| crystal | space group | system | functional | remark | result |
|---|---|---|---|---|---|
| S diffusion along the coincidence interface of Cu(111) with N-terminated wurtzite AlN(000-1) | - | matched at 13:9 surface cells, rotated by 13.9°, AlN strained by -2.2% and -2.2% | r2SCAN meta-GGA | this method missed its lab check; an idealized interface; the cell's two interfaces act on each other across the thin layer | segregation energy from its most stable site in bulk Cu (negative if bound) -0.68 eV |
| clean (-111) surface of monoclinic HfO2 | - | one impact of a neutral 50 eV Ar atom, 55° from the surface normal, b = 1.49 Å from O (0.6 Å below top) and b = 0.70 Å from Hf (0.9 Å below top), T_slab = 0 K | r²SCAN+rVV10 on r²SCAN geometries | not checked against measurements; one trajectory, not a mean | lasting energy change (of the relaxed slab and whatever left it, at rest, over the untouched slab and the free projectile) 2.50 eV |
| MgO | Fm-3m | Ga on Mg's site next to Ti on Mg's site, charge 0, spin 1/2, about C2v symmetry, nucleus: Ti with 6 O at 2.05 to 2.34 Å, part of the defect and with the most spin | DD-PBE0 on HSE06 geometries | transition-metal guests' couplings missed their lab check; this charge is never the stable one; much of the isotropic part may be the PAW potential's error; the orbital term is left out, and may be large | isotropic ⁴⁷Ti hyperfine coupling a 36.7 MHz |
| α-quartz GeO2 | P3121 | Al on Ge's site next to a vacancy of O, charge +1, atom: O with 3 Ge at 1.85 to 2.01 Å, 2.0 Å from the defect | r²SCAN ΔSCF | such values missed their lab check | core-level O 1s binding-energy shift (relative to the perfect crystal) 1.65 eV; initial-state part of the O 1s shift (relative to the perfect crystal) 2.01 eV; final-state (screening) part of the O 1s shift (relative to the perfect crystal) -0.36 eV |
| (101) surface of α-cristobalite SiO2 with 4.9 Q³ silanols/nm² | - | band of the Hf-N stretch of N bonded to two C and Hf (mixed with the rock of CH3 bonded to N; symmetric N-C stretch of CH3 bonded to N; one mode per cell) at the reacting site after the step O-Hf(C5H5)(NMe2)2* → O-HfH(C5H5)(NMe2)* + MeN=CH2 (earlier: HfCp(NMe2)3 binds at O-H and loses NMe2 as HNMe2), cell covering 1.6 square nanometres | r²SCAN+rVV10 | not checked against measurements; the product may have lower forms | infrared intensity (per cell, field normal to the surface) 2.1 km/mol |
| hydroxylated (0001) slab of hexagonal La2O3 (OH coverage: 10.0 nm⁻²) | - | surface O atom (bonded to H and 2 La, and to Al of the adsorbate; donating an H bond to O; 0.2 Å above the adsorbate-free surface's top heavy atom) beside the adsorbed product of the step O-H* + AlMe2Cl → O-AlMeCl* + CH4, coverage 0.83 × 10¹⁴ cm⁻² | r²SCAN on r²SCAN+rVV10 geometries | one of several forms of this termination; the surface is metastable, as it has a lower form; the product may have lower forms; a little less sure, as it converged slowly | Bader charge of O (with the core hole, counting its charge) -0.94 e |
| ruthenium | P63/mmc | substitutional-interstitial Cu-O pair (Cu on the Ru site), pair at 1.86 Å in a cell of 96 lattice sites, no bridging host atoms, 3 Ru in the first shell of O | r2SCAN meta-GGA | - | change in the relaxation volume on pairing -0.9 Å³; largest displacement of a host atom 0.30 Å; Bader charge of Cu 0.26 e; shortest Cu-Ru distance 2.49 Å; displacement of Cu off the lattice site 0.32 Å; Bader charge of O -0.97 e |
| silicon | Fd-3m | Al_Si at the perfect screw dislocation, Burgers vector 1/2⟨110⟩, line along ⟨110⟩, core structure: glide set, reconstructed with a double period, one defect per 15.4 Å of line | dielectric-dependent r²SCAN hybrid on r²SCAN geometries | the same calculation in r2SCAN missed its lab check | binding energy to the dislocation (positive if they attract, charge -1) 0.36 eV |